Calculated properties

Task: estimate the DFT (r2SCAN) result for NiGe (nickel monogermanide) (P6₃/mmc, hexagonal) (same cell size and shape as NiSn) (remark: without LO-TO splitting).
Answer: highest-frequency Γ mode without LO–TO splitting 227 cm⁻¹

Q: What does PET-MAD-S 1.6 (machine-learned potential) give for Bi₂Ca₂Sr₂S (I4/mmm, tetragonal) (-1.5% [001] uniaxial strain) (remark: without LO-TO splitting)?
A: The highest-frequency Γ mode without LO–TO splitting is 377 cm⁻¹.